DFT results

1. O_i at the 52.2° Σ75 (3 -4 0)/(2 -11 10) asymmetric GB in NiAl (CsCl type), site ranked 45 of 141 by stability with a machine-learned interatomic potential (1 = most stable), 0.81 solute atoms/nm²: RPBE (remark: not checked against measurements; counted from an added atom in the bulk, though it's lower there on a host's site) segregation energy from an interstitial site in bulk NiAl (negative if bound) -0.90 eV
2. reaction 1/2 [NiCl2]2(g) + 6 SiH3Cl(g) → NiSi2(s) + 4 SiH2Cl2(g) + 5 H2(g): ωB97M(2) with measured sublimation enthalpies and rev-vdW-DF2's formation energy of the solid (remark: the same calculation in ωB97M-V missed its lab check) reaction enthalpy at 298 K -3.59 eV
3. the reaction Al(CH3)ClI* → Al(CH3)Cl* + I* on Al-terminated D023-ZrAl3(110): r2SCAN+rVV10//rev-vdW-DF2 (remark: the same calculation in rev-vdW-DF2 missed its lab check; no saddle, as the path falls straight to the products; the top lies below the separated reactants or products) energy of the proposed path's top above the adsorbed reactant -0.09 eV, energy of the proposed path's top relative to the gas-phase reactant -2.21 eV
4. SiHF3* dissociation to SiHF2* + F* at the (100) surface of rhodium: harmonic transition-state theory on RPBE//rev-vdW-DF2 (remark: it probably has a faster way to split; DFT didn't follow the whole path) log10 of the backward rate constant in s⁻¹ (300 °C, per site at unit coverages) 9.3, log10 of the reaction probability per collision from the gas (300 °C) -13.8
5. low-cristobalite SiO2(101) (single-silanol coverage: 4.9 nm⁻²), band of the Si-O stretch of OH bonded to Hf and Si (one mode per cell) at the reacting site after the step O-HfCl3* + iPrOH → O-HfCl2(OiPr)* + HCl (earlier: HfCl4 binds at O-H and loses Cl as HCl), computational cell 1.6 nm² in area: DFT-PBEsol (remark: not checked against measurements; another conformer than in r2SCAN+rVV10; the product may have lower forms) infrared intensity (per cell, field normal to the surface) 51 km/mol
6. monoclinic HfO2 [No. 14], vacant O site next to a vacant Hf site (Va_O–Va_Hf), at the O site with 3 Hf neighbors (average distance 2.08 Å), spin moment 1 μB in the -1 charge state and 0 μB in the -2 charge state: HISS (remark: one charge is never the lowest (negative U); such values missed their lab check) vertical emission energy if radiative (electron capture at charge -1) 2.68 eV, vertical photoionization energy (electron release from charge -2) 6.11 eV
7. amorphous Ga-Zn mixed oxide with a molar Ga-to-Zn ratio of 2:1, O atom (bonded to 2 Ga and 1 Zn; 3.07 Å from the defect) at an O vacancy holding one H (charge +1; as H on metal; the missing O was bonded to 3 Ga; nearest metals Ga at 1.6 Å, Ga at 2.2 Å, Ga at 2.7 Å, Zn at 3.2 Å and Ga at 3.5 Å): HSE06 on r2SCAN geometries (remark: such values missed their lab check; a learned potential made the glass) quadrupole coupling C_Q of ¹⁷O 5.29 MHz
8. substitutional fluorine impurity (F_O) in amorphous InGaZnO4, where the host O had one 1.82 Å bond to Ga and two bonds to In of 2.10 and 2.11 Å: DFT-r2SCAN (remark: a learned potential made the glass; not checked against measurements; one site in one model) Fermi level, counted upwards from the conduction band minimum, at which the ion takes two electrons and parts into a neutral O vacancy and a distant ion (charge +1) 0.84 eV